First-principles data

| crystal | space group | method | result |
|---|---|---|---|
| MoTiV<sub>2</sub> | Fm-3m | HISS | mean density of states in a window of roughly ±0.2 eV centred on E<sub>F</sub> 1.362 states/eV per atom; average band velocity magnitude at E<sub>F</sub> 4.358 10⁵ m/s |
| Pd<sub>3</sub>Pt | P6<sub>3</sub>/mmc | LDA | mean density of states in a window of roughly ±0.2 eV centred on E<sub>F</sub> 2.197 states/eV per atom |